SiH2I* on Ni/Si-terminated NiSi(111) precovered with 1.7 CH2CHCH2/nm², 1.16 nm² cell by RPBE//rev-vdW-DF2 (remark: the same calculation in rev-vdW-DF2 missed its lab check on clean surfaces) -> formation energy (against SiH4(g), HI(g) and H2(g)) -1.10 eV, change in adsorption energy from the clean surface (positive if weaker) 0.06 eV
O vacancy near the interface of amorphous HfO2 on monolayer MoS2, 6.1 Å into the amorphous HfO2 from interface 2, at a site bonded to 3 Hf, Fermi level at the VBM of monolayer MoS2, against O2 molecules by HISS (remark: one site in one model; not converged with the cell's size; a lower structure may be missing; not checked against measurements) -> formation energy (charge +2) -0.55 eV
SiH2CH3_ad on the CoSi(100) facet terminated by both Co and Si in the presence of 20.5 preadsorbed cobalt atoms per nm², 1.17 nm² cell by r2SCAN+rVV10//rev-vdW-DF2 (remark: the same calculation in rev-vdW-DF2 missed its lab check on clean surfaces; the energy of spin polarization is rev-vdW-DF2's; an adsorbed state may be short-lived; the slab's lower magnetic state isn't used) -> formation energy (against CH4(g), SiH4(g) and H2(g)) -2.52 eV
Ni(CH2CHCH2)Cp adsorbed on Ni-terminated δ-Ni2Si(100) (axes b < a < c) precovered with 5.7 CH3 per nm², 1.05 nm² cell by RPBE//rev-vdW-DF2 (remark: the same calculation in rev-vdW-DF2 missed its lab check on clean surfaces) -> formation energy (against Ni(CH2CHCH2)Cp(g)) 0.66 eV
interstitial C near the SiO2/4H-SiC interfaces on both polar faces (model 3), 4.8 Å into the amorphous SiO2 from interface 1, the Si face, (0001), of 4H-SiC against SiO2, bonded to 1 O + 1 Si at charge +2, bonded to 1 O + 2 Si at charge -2, Fermi level at the VBM of 4H-SiC, against graphite by HSE06 (remark: one site in one model; includes a wider rearrangement of the stack; the defect moves or rebonds away from this site; its depth differs with its charge; not checked against measurements) -> formation energy (charge +2) 3.35 eV
vacant Ge site near the boundary between HfO2 and a Ge(001) substrate, 4.7 Å into the Ge from interface 1, the upper (001) face of Ge against HfO2, at a site bonded to 4 Ge, Fermi level at the VBM of Ge, against Ge by HISS (remark: one site in one model; not checked against measurements) -> formation energy (charge +2) 3.84 eV, formation energy (charge +1) 3.66 eV, formation energy (charge 0) 3.68 eV, formation energy (charge -3) 5.30 eV
atomic H adsorbed on Si-terminated TaSi2(10-12) precovered with 6.5 I per nm², 1.53 nm² cell by optB88-vdW//rev-vdW-DF2 (remark: the same calculation in rev-vdW-DF2 missed its lab check on clean surfaces; the surface itself rearranges; the search may have missed a lower arrangement of the layer) -> formation energy (against H2(g)) -0.03 eV, change in adsorption energy from the clean surface (positive if weaker) 0.30 eV
V_O near the HfO2/GaN(0001) interface, 1.5 Å into the amorphous HfO2 from interface 2, the N face, (000-1), of GaN against HfO2, at a site bonded to 3 Hf, Fermi level at the VBM of GaN, against O2 molecules by r2SCAN (remark: one site in one model; a nearby site is lower; a lower state of another sort isn't counted; the defect moves or rebonds away from this site; a lower structure may be missing; not checked against measurements) -> formation energy (charge +2) 4.77 eV
Si on Hf's site near the interface of HfO2 on Si(001), 3.5 Å into the amorphous HfO2 from interface 1, the upper (001) face of Si against HfO2, at a site bonded to 8 O, Fermi level at the VBM of Si, against Si and hcp Hf by HISS (remark: one site in one model; not converged with the cell's size; a hybrid's energy for a metal is a doubtful reference; not checked against measurements) -> formation energy (charge 0) 2.90 eV
interstitial H near the interfaces of HfO2 over SiO2 on Si(110), 1.2 Å into the Si from interface 1, the upper (110) face of Si against SiO2, bonded to 1 O at charge +1, bonded to 1 Si at charge -1, Fermi level at the VBM of Si, against H2 molecules by r2SCAN (remark: one site in one model; its depth differs with its charge; not checked against measurements) -> formation energy (charge +1) 0.38 eV, formation energy (charge -1) 1.73 eV
SiCl2SiCl3 on Si/Ti-terminated Ti5Si3(0001) by rev-vdW-DF2 (remark: this method missed its lab check; the program warned about an electronic state; some starts fell apart, so it may be short-lived) -> formation energy (against HCl(g), SiH4(g) and H2(g)) -6.79 eV
O_i near the a-HfO2/a-SiO2 interface, 6.0 Å into the amorphous HfO2 from interface 1, bonded to 2 O at charge +2, bonded to 3 Hf at charge -2, Fermi level at the VBM of amorphous HfO2, against O2 molecules by HISS (remark: one site in one model; includes a wider rearrangement of the stack; the defect moves or rebonds away from this site; not converged with the cell's size; its depth differs with its charge; not checked against measurements) -> formation energy (charge -1) 3.11 eV, formation energy (charge -2) 4.85 eV
CH2C(CH2)NH on Al-terminated NiAl(100) by r2SCAN+rVV10//rev-vdW-DF2 (remark: the same calculation in rev-vdW-DF2 missed its lab check) -> formation energy (against CH4(g), NH3(g) and H2(g)) 1.01 eV
interstitial oxygen in amorphous gallium zinc oxide (Ga:Zn = 1:2), at a site where it rests at charge 0 as a peroxide ion, with O bonded to Ga at 1.97 Å, Zn at 2.29 Å, and O bonded to Zn at 2.05 Å, Ga at 2.11 Å, Zn at 2.21 Å, Fermi level at the conduction band minimum, against ½O2 by HSE06 (remark: a learned potential made the glass; not checked against measurements, and a related check on crystals missed; one site in one model) -> formation energy (charge 0) 0.52 eV, formation energy (charge -2) -1.69 eV
hydrogen adatom on oxygen-precovered rhodium (211) (5.6 × 10¹⁴ O atoms/cm²), 1.07 nm² cell by r2SCAN+rVV10//rev-vdW-DF2 (remark: the same calculation in rev-vdW-DF2 missed its lab check on clean surfaces; the search may have missed a lower arrangement of the layer; the slab's lower magnetic state isn't used) -> formation energy (against H2(g)) -0.55 eV, change in adsorption energy from the clean surface (positive if weaker) 0.13 eV
interstitial O near the interface of amorphous HfO2 on amorphous InGaZnO4, 0.8 Å into the amorphous HfO2 from interface 2, bonded to 1 Hf + 1 In + 1 O at charge 0, bonded to 3 Hf + 1 In at charge -2, Fermi level at the VBM of amorphous InGaZnO4, against O2 molecules by HSE06 (remark: one site in one model; not converged with the cell's size; not checked against measurements) -> formation energy (charge -2) 5.23 eV